Calculated properties

(2×1)-reconstructed Si(100) with each dimer capped by one NH2 and one H (NH2 groups all on the same side of the row), reaction N-H* + MoCl5 → N-MoCl4* + HCl, supercell area 1.18 nm², p_gas = 10 Pa by transition-state theory on rev-vdW-DF2//r2SCAN+rVV10 (remark: not checked against measurements; other bonds change too; the adsorbed by-product has given its proton to another atom) -> Arrhenius activation energy of desorption of the gaseous product (250 °C) 0.51 eV, log10 of the rate constant of desorption of the gaseous product in s⁻¹ (250 °C) 11.5
amorphous HfO2 surface bearing 6.7 OH groups per nm², reaction [C2H5S2]* + HfCl4 → Cl* + [C2H5S2]HfCl3 at a full inhibitor layer of 1,2-ethanedithiol (bound by ethanedithiol + OH* → C2H5S2* + H2O; 3.3 per nm²), supercell area 1.19 nm², p_gas = 10 Pa by transition-state theory on r2SCAN+rVV10 (remark: not checked against measurements; one patch of a glass that a learned potential made; the separated products may be too high; with estimated vibrations) -> Arrhenius activation energy of desorption of the gaseous product (250 °C) 1.18 eV, log10 of the prefactor of desorption of the gaseous product in s⁻¹ (250 °C) 20.2, log10 of the rate constant of desorption of the gaseous product in s⁻¹ (250 °C) 8.8
amorphous SiO2 surface bearing 4.1 OH groups per nm², reaction O-H* + Si(nBu)(OH)3 → O-Si(nBu)(OH)2* + H2O (Si(nBu)(OH)3 = butyltrihydroxysilane), supercell area 1.45 nm², p_gas = 10 Pa by transition-state theory on optB88-vdW//r2SCAN+rVV10 (remark: not checked against measurements; one patch of a glass that a learned potential made; the slab has a lower form; with estimated vibrations) -> Arrhenius activation energy of desorption of the gaseous product (250 °C) 0.54 eV, log10 of the rate constant of desorption of the gaseous product in s⁻¹ (250 °C) 9.3
TiN(100) (clean surface), reaction [C4H9S]* + GaCl3 → Cl* + [C4H9S]GaCl2 at a full inhibitor layer of butanethiol (bound by BuSH → C4H9S* + ½ H2; 5.6 per nm²), supercell area 1.78 nm², p_gas = 10 Pa by transition-state theory on r2SCAN+rVV10 (remark: not checked against measurements; in the adsorbed product the ligand only bridges to the surface; other bonds change too; the reference layer relaxed to a lower form; with estimated vibrations) -> Arrhenius activation energy of desorption of the gaseous product (250 °C) 1.28 eV, log10 of the prefactor of desorption of the gaseous product in s⁻¹ (250 °C) 19.6, log10 of the rate constant of desorption of the gaseous product in s⁻¹ (250 °C) 7.2
Mo (110), bare, reaction C3H8N* + H2 → NMe3 + H* at a full inhibitor layer of trimethylamine (bound by NMe3 → C3H8N* + ½ H2; 3.3 per nm²), supercell area 1.54 nm², p_gas = 10 Pa by transition-state theory on r2SCAN+rVV10 (remark: this method missed its lab check on layers' densities and losses) -> Arrhenius activation energy of desorption of the gaseous product (250 °C) 0.73 eV, log10 of the prefactor of desorption of the gaseous product in s⁻¹ (250 °C) 17.2, log10 of the rate constant of desorption of the gaseous product in s⁻¹ (250 °C) 10.1
w-CoO(0001) with a bridging OH density of 5.7 × 10¹⁴ cm⁻² (Co native oxide model), reaction O-H* + SiMe2(NMe2)2 → O-SiMe2(NMe2)* + HNMe2 (SiMe2(NMe2)2 = bis(dimethylamino)dimethylsilane), supercell area 1.40 nm², p_gas = 10 Pa by transition-state theory on HSE06-D3(BJ)//r2SCAN+rVV10 (remark: not checked against measurements; with estimated vibrations) -> Arrhenius activation energy of desorption of the gaseous product (250 °C) 0.35 eV, log10 of the rate constant of desorption of the gaseous product in s⁻¹ (250 °C) 13.0
a-MoO3 with 4.1 OH/nm² (Mo native oxide model), reaction Ru(EtCp)2 → C14H17Ru* + H* (by C-H scission, and then H2O leaves to the gas; Ru(EtCp)2 = bis(ethylcyclopentadienyl)ruthenium) at a full inhibitor layer of (dimethylamino)trimethylsilane (bound by SiMe3(NMe2) + H* → SiC3H9* + C2H7N; 2.7 per nm²), supercell area 1.46 nm², p_gas = 10 Pa by transition-state theory on optB88-vdW//r2SCAN+rVV10 (remark: not checked against measurements; one patch of a glass that a learned potential made; with estimated vibrations) -> Arrhenius activation energy of desorption of the gaseous product (250 °C) 0.76 eV, log10 of the rate constant of desorption of the gaseous product in s⁻¹ (250 °C) 5.3
amorphous Al2O3 with 7.2 OH per nm², carrying the product of O-H* + MoCp2H2 → O-MoH2(C5H5)* + CpH, reaction MoH2(C5H5)* + H2 → MoH3* + CpH, supercell area 1.11 nm², p_gas = 10 Pa by transition-state theory on ωB97M-V//r2SCAN+rVV10 (remark: not checked against measurements; one patch of a glass that a learned potential made; the slab has a lower form) -> Arrhenius activation energy of desorption of the gaseous product (250 °C) 2.25 eV, log10 of the rate constant of desorption of the gaseous product in s⁻¹ (250 °C) -3.0
a-Si3N4 with an areal density of 4.3 per nm² for NH2 and 4.3 per nm² for NH, reaction N-H* + Si(NCO)4 → N-Si(NCO)3* + HNCO, supercell area 1.16 nm², p_gas = 10 Pa by transition-state theory on rev-vdW-DF2//r2SCAN+rVV10 (remark: not checked against measurements; its edge-sharing tetrahedra may be unusually reactive; one patch of a glass that a learned potential made; the slab has a lower form) -> Arrhenius activation energy of desorption of the gaseous product (250 °C) 0.40 eV, log10 of the rate constant of desorption of the gaseous product in s⁻¹ (250 °C) 12.5